Computed values

Task: estimate the r2SCAN result for CoNa₅O₂Te [P4/mmm].
Answer: electrons per atom (filled shells, Te 5p) 5.3 and band centre from the valence band top (filled shells, Te 5p) -2.15 eV

Task: estimate the r2SCAN result for InLa₂Si₂ [Pbam].
Answer: electrons per atom (filled shells, La 5d) 2.2, band centre from the Fermi level (filled shells, La 5d) -2.20 eV, electrons per atom (filled shells, La 4f) 0.2, band centre from the Fermi level (filled shells, La 4f) -1.60 eV, electrons per atom (filled shells, In 5s) 1.3 and band centre from the Fermi level (filled shells, In 5s) -5.21 eV

Task: estimate the r2SCAN result for AlCuNi₄ [P1̄].
Answer: electrons per atom (filled shells, Ni 3d) 8.9, band centre from the Fermi level (filled shells, Ni 3d) -1.93 eV, electrons per atom (filled shells, Cu 3d) 9.7, band centre from the Fermi level (filled shells, Cu 3d) -3.23 eV, electrons per atom (filled shells, Al 3p) 2.6 and band centre from the Fermi level (filled shells, Al 3p) -4.31 eV

Q: What does r2SCAN give for Ca8Pt2Sn [C2/m]?
A: The electrons per atom (filled shells, Pt 5d) is 9.5, the band centre from the Fermi level (filled shells, Pt 5d) is -3.13 eV, the electrons per atom (filled shells, Sn 5s) is 1.8, the band centre from the Fermi level (filled shells, Sn 5s) is -7.06 eV, the electrons per atom (filled shells, Sn 5p) is 4.4 and the band centre from the Fermi level (filled shells, Sn 5p) is -1.68 eV.

Task: estimate the r2SCAN result for Ag₄GaZn₅ [P4/mmm].
Answer: electrons per atom (filled shells, Ga 4p) 2.8 and band centre from the Fermi level (filled shells, Ga 4p) -4.36 eV

Q: What does r2SCAN+rVV10 give for LaSnSe [P4/nmm]?
A: The electrons per atom (filled shells, La 5d) is 1.9, the electrons per atom (filled shells, La 4f) is 0.2, the band centre from the Fermi level (filled shells, La 4f) is -1.84 eV, the electrons per atom (filled shells, Sn 5s) is 1.4, the band centre from the Fermi level (filled shells, Sn 5s) is -6.92 eV and the electrons per atom (filled shells, Sn 5p) is 2.6.

Q: What does r2SCAN give for antiperovskite CInNd₃?
A: The electrons per atom (filled shells, C 2p) is 3.2 and the band centre from the Fermi level (filled shells, C 2p) is -1.72 eV.

Task: estimate the r2SCAN+rVV10 result for Ba₂Bi₂In₂P [C2/m].
Answer: electrons per atom (filled shells, Ba 5p) 6.0, band centre from the Fermi level (filled shells, Ba 5p) -13.91 eV, electrons per atom (filled shells, In 5s) 1.3, band centre from the Fermi level (filled shells, In 5s) -5.26 eV, electrons per atom (filled shells, In 5p) 2.0 and electrons per atom (filled shells, Bi 6s) 1.8

Task: estimate the r2SCAN+rVV10 result for In₂Pa₂Se₅ [Cmce].
Answer: electrons per atom (filled shells, In 5s) 1.9, band centre from the valence band top (filled shells, In 5s) -3.71 eV, electrons per atom (filled shells, In 5p) 1.0, electrons per atom (filled shells, Pa 6d) 2.5, electrons per atom (filled shells, Pa 5f) 1.8 and band centre from the valence band top (filled shells, Pa 5f) -1.46 eV

Task: estimate the r2SCAN result for Cu₄Ge₂NiS₇ [C2].
Answer: electrons per atom (filled shells, Ge 4p) 2.2, electrons per atom (filled shells, S 3p) 4.7 and band centre from the Fermi level (filled shells, S 3p) -4.57 eV

Q: What does r2SCAN give for MgNiPdZn [F4̄3m]?
A: The electrons per atom (filled shells, Ni 3d) is 9.1, the band centre from the Fermi level (filled shells, Ni 3d) is -1.63 eV, the electrons per atom (filled shells, Pd 4d) is 9.6, the band centre from the Fermi level (filled shells, Pd 4d) is -3.62 eV, the electrons per atom (filled shells, Zn 3d) is 10 and the band centre from the Fermi level (filled shells, Zn 3d) is -7.35 eV.

Task: estimate the r2SCAN+rVV10 result for K₃Sc₂Te₆U [C2/m].
Answer: electrons per atom (filled shells, K 3p) 6.0, band centre from the valence band top (filled shells, K 3p) -14.96 eV, electrons per atom (filled shells, Sc 3d) 1.6, band centre from the valence band top (filled shells, Sc 3d) -2.87 eV, electrons per atom (filled shells, U 6d) 2.0 and electrons per atom (filled shells, U 5f) 3.2

Q: What does r2SCAN give for Fe₃Y [R3̄m]?
A: The electrons per atom (filled shells, Y 4d) is 2.3, the band centre from the Fermi level (filled shells, Y 4d) is -1.86 eV, the electrons per atom (filled shells, Fe 3d) is 6.8 and the band centre from the Fermi level (filled shells, Fe 3d) is -2.24 eV.

Task: estimate the r2SCAN+U result for BaCs₂F₁₂V₃ [C2/m].
Answer: electrons per atom (filled shells, Cs 5p) 6.0, band centre from the Fermi level (filled shells, Cs 5p) -9.05 eV, electrons per atom (filled shells, Ba 5p) 5.9, band centre from the Fermi level (filled shells, Ba 5p) -13.18 eV, electrons per atom (filled shells, V 3d) 3.1 and band centre from the Fermi level (filled shells, V 3d) -2.92 eV

Task: estimate the r2SCAN+rVV10 result for Au₂BrH₃Rb₆ [C2/m].
Answer: electrons per atom (filled shells, Rb 4p) 6.0, band centre from the valence band top (filled shells, Rb 4p) -11.54 eV, electrons per atom (filled shells, Au 5d) 9.9, band centre from the valence band top (filled shells, Au 5d) -2.73 eV, electrons per atom (filled shells, H 1s) 1.6 and band centre from the valence band top (filled shells, H 1s) -1.43 eV

Q: What does r2SCAN give for CuNiSSe [R3m]?
A: The electrons per atom (filled shells, Cu 3d) is 9.6, the band centre from the Fermi level (filled shells, Cu 3d) is -2.67 eV, the electrons per atom (filled shells, Ni 3d) is 8.6, the band centre from the Fermi level (filled shells, Ni 3d) is -2.34 eV, the electrons per atom (filled shells, Se 4p) is 4.6 and the band centre from the Fermi level (filled shells, Se 4p) is -3.79 eV.

Task: estimate the r2SCAN result for Zr2Ru5GeB2 [P4/mbm].
Answer: electrons per atom (filled shells, Ge 4p) 2.8, band centre from the Fermi level (filled shells, Ge 4p) -3.98 eV, electrons per atom (filled shells, B 2p) 2.4 and band centre from the Fermi level (filled shells, B 2p) -4.09 eV

Q: What does r2SCAN+rVV10 give for Ba₂Bi₂Hg [Cmc2₁]?
A: The electrons per atom (filled shells, Ba 5p) is 6.0, the band centre from the Fermi level (filled shells, Ba 5p) is -13.87 eV, the electrons per atom (filled shells, Hg 5d) is 10, the band centre from the Fermi level (filled shells, Hg 5d) is -7.24 eV, the electrons per atom (filled shells, Bi 6s) is 1.9 and the band centre from the Fermi level (filled shells, Bi 6s) is -10.39 eV.

Task: estimate the r2SCAN result for Sm4Si2O7S3 [I41/amd].
Answer: electrons per atom (filled shells, Sm 5d) 1.4, band centre from the valence band top (filled shells, Sm 5d) -3.72 eV, electrons per atom (filled shells, Si 3p) 0.9, band centre from the valence band top (filled shells, Si 3p) -6.07 eV, electrons per atom (filled shells, O 2p) 5.0 and band centre from the valence band top (filled shells, O 2p) -4.44 eV

Task: estimate the r2SCAN result for FeMn₂Ta₃ [P4/mmm].
Answer: electrons per atom (filled shells, Ta 5d) 4.0, band centre from the Fermi level (filled shells, Ta 5d) -2.94 eV, electrons per atom (filled shells, Mn 3d) 6.0, band centre from the Fermi level (filled shells, Mn 3d) -2.03 eV, electrons per atom (filled shells, Fe 3d) 6.9 and band centre from the Fermi level (filled shells, Fe 3d) -2.25 eV

Task: estimate the r2SCAN+U result for CrSn(PO4)2 [P21/m].
Answer: electrons per atom (filled shells, P 3p) 1.0, band centre from the valence band top (filled shells, P 3p) -7.98 eV, electrons per atom (filled shells, O 2p) 5.0 and band centre from the valence band top (filled shells, O 2p) -5.77 eV

Task: estimate the r2SCAN result for CrHfRh₁₄ [P4/mmm].
Answer: electrons per atom (filled shells, Hf 5d) 2.9, band centre from the Fermi level (filled shells, Hf 5d) -3.27 eV, electrons per atom (filled shells, Cr 3d) 4.8, band centre from the Fermi level (filled shells, Cr 3d) -2.15 eV, electrons per atom (filled shells, Rh 4d) 8.2 and band centre from the Fermi level (filled shells, Rh 4d) -3.01 eV

Q: What does r2SCAN give for Ti2VNiIr2Al2 [P-4m2]?
A: The electrons per atom (filled shells, Ir 5d) is 8.0, the band centre from the valence band top (filled shells, Ir 5d) is -3.62 eV, the electrons per atom (filled shells, Al 3p) is 2.6 and the band centre from the valence band top (filled shells, Al 3p) is -3.74 eV.

Q: What does r2SCAN give for Ag₂La₂Sn [P4/mbm]?
A: The electrons per atom (filled shells, La 5d) is 2.2, the band centre from the Fermi level (filled shells, La 5d) is -1.89 eV, the electrons per atom (filled shells, La 4f) is 0.2, the band centre from the Fermi level (filled shells, La 4f) is -1.55 eV, the electrons per atom (filled shells, Ag 4d) is 9.7 and the band centre from the Fermi level (filled shells, Ag 4d) is -5.31 eV.